monoclinic La<sub>2</sub>CrMoO<sub>8</sub> [C2] was studied in r²SCAN (remark: doubtful: the cell and its end members may not have kept one structure), where its E<sub>mix</sub> (ref. LaMoO<sub>4</sub> and LaCrO<sub>4</sub>, both C2/c) equals -54.78 meV/atom.